GaSb (F-43m) with Mg on 1.56% of the Ga sites (2.7×10²⁰ cm⁻³), periodic array of neutral dopants, at the undoped r2SCAN+rVV10 lattice, site symmetry -43m by r²SCAN (remark: not checked against measurements) -> ⟨dNN⟩ around Mg 2.718 Å, displacement of the Mg atom from its ideal lattice site 0.00 Å, mean undoped-host bond length at the substitution site 2.643 Å
Mg-substituted InAlP2 (P-4m2, 12.5% of the Al sublattice, dopant concentration 1.4×10²¹ cm⁻³), long-range-ordered alloy, periodic impurities in the neutral charge state, lattice vectors from r2SCAN before doping, defect point group -42m by r²SCAN (remark: not checked against measurements) -> ⟨dNN⟩ around Mg 2.507 Å, displacement of the Mg atom from its ideal lattice site 0.00 Å, mean undoped-host bond length at the substitution site 2.389 Å